Calculated properties

Crystal, System, Method, Remark, Result
(112)[1-10] symmetric tilt GB of θ-CuAl2 with an interstitial B solute, 1 solute atom per 0.83 nm², r²SCAN, not checked against measurements, "minimum segregation energy over all sites, referenced to an interstitial site in bulk CuAl2 (negative = attractive) -0.01 eV"
interstitial H at the coincidence interface of Al-terminated θ-CuAl2(001) with TiN(001), "most stable interstitial site, 0.72 nm² per solute atom, 1:4 coincidence of surface unit cells, 0° in-plane rotation, strain in TiN of 0.3% and 0.3%", r²SCAN, "not checked against measurements; an idealized interface, with no sites tried inside the TiN", E_segr vs interstitial solute in bulk CuAl2 (<0 = bound) -0.47 eV